Computed values

Formula	System	Functional	Remark	E_f at the most stable site (q = 0) [eV]
O-site vacancy in the amorphous phase of InGaZnO4	168-atom supercell, sample 8, EF at the CBM, referenced to ½O2	HSE06 (relaxed in HSE06)	a learned potential made the glass; not checked against measurements	2.31